Simulation summary

monoclinic VHfO₄ (C2/m, no. 12)
functional: r²SCAN
average volume per atom: 13 A^3/atom

orthorhombic Ti₂ScO₅ (Cmcm, no. 63)
functional: r²SCAN
average volume per atom: 12 A^3/atom

cubic AlLa₃O₆ (Ia3̄, no. 206)
functional: HSE06
average volume per atom: 16 A^3/atom

cubic Al₃Co₄Fe (Im3̄m, no. 229)
functional: r²SCAN
average volume per atom: 11 A^3/atom

Zr10Sn3Sb3 (P-62m)
functional: r²SCAN
average volume per atom: 23 A^3/atom

monoclinic InMgCuTe₃ (Cm, no. 8)
functional: r2SCAN+rVV10
average volume per atom: 31 A^3/atom

TiMn2B4 (Immm)
functional: r²SCAN
average volume per atom: 9 A^3/atom

V2Mn3Al (P-3m1)
functional: r²SCAN
average volume per atom: 14 A^3/atom

tetragonal MoSc₂ (I4/mmm, no. 139)
functional: PBEsol
average volume per atom: 20 A^3/atom

triclinic Zr₃Y₄O₁₂ (P1̄, no. 2)
functional: r²SCAN
average volume per atom: 13 A^3/atom

La2ZnPdO6 (P21/c)
functional: r²SCAN
average volume per atom: 12 A^3/atom

trigonal Th₂CeS₃ (P3̄m1, no. 164)
functional: r²SCAN
average volume per atom: 24 A^3/atom

orthorhombic Cu₄Sc₃Ge₄ (Immm, no. 71)
functional: r²SCAN
average volume per atom: 16 A^3/atom

tetragonal Al₂GeTe (P4̄m2, no. 115)
functional: HSEsol
average volume per atom: 26 A^3/atom

orthorhombic Mg₂SrO₃ (Immm, no. 71)
functional: HSE06
average volume per atom: 12 A^3/atom

triclinic TiZrCa₂Si₂O₁₀ (P1̄, no. 2)
functional: PBE0
average volume per atom: 12 A^3/atom